Calculations on Sr<sub>2</sub>Fe<sub>2</sub>OS<sub>2</sub>Cl<sub>2</sub> [I4/mmm] with PBEsol+SOC yield a density of states within about 0.2 eV of the Fermi level of 0.390 states/eV per atom, a largest spin moment on one atom of 3.462 μB and a largest orbital moment on one atom, in size of 0.059 μB. Calculations on Ti<sub>3</sub>HfCN<sub>3</sub> [P4/mmm] with r2SCAN yield a density of states within about 0.2 eV of the Fermi level of 0.378 states/eV per atom. Calculations on Hf<sub>2</sub>Ag [I4/mmm] with HISS yield a density of states within about 0.2 eV of the Fermi level of 0.266 states/eV per atom and a mean Fermi velocity of 6.429 10⁵ m/s. With HSE12s, we obtain for ScW [P4/nmm] (with the lattice vectors of TiW) a density of states within about 0.2 eV of the Fermi level of 0.671 states/eV per atom and a mean Fermi velocity of 3.834 10⁵ m/s. Calculations on FeCoAl<sub>2</sub> [Fm-3m] (at a pressure of 10 GPa) with MS2 yield a density of states within about 0.2 eV of the Fermi level of 0.406 states/eV per atom and a mean Fermi velocity of 5.047 10⁵ m/s. With vdW-DF3-opt1, we obtain for Mo<sub>2</sub>N (dimolybdenum nitride) [R-3m] (at a pressure of 8 GPa) a density of states within about 0.2 eV of the Fermi level of 0.557 states/eV per atom and a mean Fermi velocity of 4.195 10⁵ m/s. With HSE06, we obtain for V<sub>2</sub>CGe [R3m] a density of states within about 0.2 eV of the Fermi level of 0.452 states/eV per atom and a mean Fermi velocity of 3.117 10⁵ m/s. Calculations on BaLaIr<sub>2</sub>Ge<sub>6</sub> [Amm2] (with the lattice vectors of BaSrIr<sub>2</sub>Ge<sub>6</sub>) with r2SCAN yield a density of states within about 0.2 eV of the Fermi level of 0.318 states/eV per atom. With r2SCAN, we obtain for BaPtZnIn [R3m] a density of states within about 0.2 eV of the Fermi level of 0.433 states/eV per atom, a mean Fermi velocity of 5.201 10⁵ m/s, a Drude plasma energy (mean over directions) of 3.977 eV, a Drude plasma energy (in the basal plane) of 4.645 eV, a Drude plasma energy (along c) of 2.074 eV and a resistivity times mean free path, ρλ (mean over directions) of 24.90 10⁻¹⁶ Ω m². Calculations on Zn<sub>2</sub>Si [P-3m1] (with the lattice vectors of Zn<sub>2</sub>Ga) with r2SCAN-L yield a density of states within about 0.2 eV of the Fermi level of 0.324 states/eV per atom and a mean Fermi velocity of 11.21 10⁵ m/s. Calculations on ZrSn2Se6 [C2/m] (on the lattice of ZrSn2S6) with optB86b-vdW yield a density of states within about 0.2 eV of the Fermi level of 0.190 states/eV per atom. With r2SCAN, we obtain for LaIrGe [P-6m2] a density of states within about 0.2 eV of the Fermi level of 0.935 states/eV per atom, a mean Fermi velocity of 3.430 10⁵ m/s, a Drude plasma energy (mean over directions) of 4.221 eV, a Drude plasma energy (in the basal plane) of 4.633 eV, a Drude plasma energy (along c) of 3.246 eV and a resistivity times mean free path, ρλ (mean over directions) of 12.65 10⁻¹⁶ Ω m². Calculations on GaAg3 [P-6m2] (on the lattice of AuAg3) with rSCAN yield a density of states within about 0.2 eV of the Fermi level of 0.232 states/eV per atom. With PBEsol, we obtain for Lu2SiS [R-3m] (on the lattice of Sc2SiS) a density of states within about 0.2 eV of the Fermi level of 0.333 states/eV per atom and a mean Fermi velocity of 4.333 10⁵ m/s. With r2SCAN+rVV10, we obtain for Ti<sub>2</sub>Ni<sub>2</sub>Cu<sub>2</sub>InAl [P-4m2] a density of states within about 0.2 eV of the Fermi level of 0.488 states/eV per atom. Calculations on Cu<sub>2</sub>Ga [P-3m1] with PBEsol+D3 yield a density of states within about 0.2 eV of the Fermi level of 0.212 states/eV per atom. Calculations on ZnRh<sub>2</sub>In [Fm-3m] (with the lattice vectors of FeRh<sub>2</sub>In) with PBEsol yield a density of states within about 0.2 eV of the Fermi level of 0.318 states/eV per atom and a mean Fermi velocity of 6.752 10⁵ m/s. Calculations on TiGa [P4/mmm] (with the lattice vectors of TiAl) with LDA (remark: doubtful) yield a density of states within about 0.2 eV of the Fermi level of 0.866 states/eV per atom. Calculations on YMgPd6 [P4/mmm] with LDA yield a density of states within about 0.2 eV of the Fermi level of 0.903 states/eV per atom. Calculations on rhombohedral SrYB₂O₆ [R-3] with r2SCAN (remark: doubtful: the average over energy may be far from the value at the Fermi level itself, and can even change the other way) yield a density of states within about 0.2 eV of the Fermi level of 0.807 states/eV per atom. Calculations on MgAuGa [F-43m] with HISS yield a density of states within about 0.2 eV of the Fermi level of 0.332 states/eV per atom and a mean Fermi velocity of 12.19 10⁵ m/s. With PBEsol, we obtain for Ti<sub>4</sub>NbCo [P4/mmm] a density of states within about 0.2 eV of the Fermi level of 1.136 states/eV per atom, a spin polarisation near the Fermi level of -0.30 %, a shear modulus (Hill average) of 37.64 GPa, a Young's modulus (Hill average) of 103.9 GPa, an elastic constant C11 of 223.7 GPa and an elastic constant C12 of 99.56 GPa. With r2SCAN, we obtain for rock-salt GaTe [Fm-3m] (+1.5% biaxial strain in the (001) plane) a density of states within about 0.2 eV of the Fermi level of 0.416 states/eV per atom, a mean Fermi velocity of 10.77 10⁵ m/s, an energy relative to the unstrained cell of 2.778 meV/atom and a mean in-plane stress, positive in tension of 1.355 GPa. Calculations on ZrTi<sub>2</sub>VGe<sub>2</sub> [P4mm] with r2SCAN yield a density of states within about 0.2 eV of the Fermi level of 0.869 states/eV per atom, a Drude plasma energy (mean over directions) of 3.532 eV, a Drude plasma energy (in the basal plane) of 3.972 eV, a Drude plasma energy (along c) of 2.423 eV, a resistivity times mean free path, ρλ (mean over directions) of 12.05 10⁻¹⁶ Ω m² and a resistivity times mean free path, ρλ (in the basal plane) of 10.02 10⁻¹⁶ Ω m². With r2SCAN+D3(BJ), we obtain for CuSiSO2 [Pmc21] a density of states within about 0.2 eV of the Fermi level of 0.301 states/eV per atom and a spin polarisation near the Fermi level of -73.38 %. With PBEsol, we obtain for NbTa2MoB4 [Amm2] a density of states within about 0.2 eV of the Fermi level of 0.309 states/eV per atom, a shear modulus (Hill average) of 217.8 GPa, a Young's modulus (Hill average) of 526.9 GPa, a Poisson's ratio (Hill average) of 0.209, a longitudinal speed of sound in a polycrystal of 7.232 km/s and a transverse speed of sound in a polycrystal of 4.385 km/s. Calculations on NiSi (nickel monosilicide) [Fm-3m] with r2SCAN yield a density of states within about 0.2 eV of the Fermi level of 0.558 states/eV per atom, a mean Fermi velocity of 8.354 10⁵ m/s and an energy relative to the Pnma structure of 596.0 meV/atom. With SG4, we obtain for HfZr<sub>3</sub>Al<sub>4</sub> [Cm] a density of states within about 0.2 eV of the Fermi level of 0.672 states/eV per atom. Calculations on Y2AgO2 [I4/mmm] with HSE06 yield a density of states within about 0.2 eV of the Fermi level of 0.148 states/eV per atom, a shear modulus (Hill average) of 37.92 GPa, a Young's modulus (Hill average) of 98.12 GPa, an elastic constant C11 of 151.8 GPa, an elastic constant C12 of 69.79 GPa and an elastic constant C13 of 40.22 GPa. With LDA, we obtain for Y<sub>2</sub>NiAg [Amm2] (with the lattice vectors of Y<sub>2</sub>PtAg) a density of states within about 0.2 eV of the Fermi level of 0.723 states/eV per atom and a mean Fermi velocity of 4.004 10⁵ m/s. With PBEsol+D3(BJ)+SOC, we obtain for CaCu<sub>2</sub>AlS<sub>4</sub> [I-42m] (with the lattice vectors of CaAg<sub>2</sub>AlS<sub>4</sub>) (remark: doubtful: the average over energy may be far from the value at the Fermi level itself, and can even change the other way) a density of states within about 0.2 eV of the Fermi level of 0.378 states/eV per atom. Calculations on Ta2ZnAl [I4/mmm] with SCAN yield a density of states within about 0.2 eV of the Fermi level of 0.441 states/eV per atom.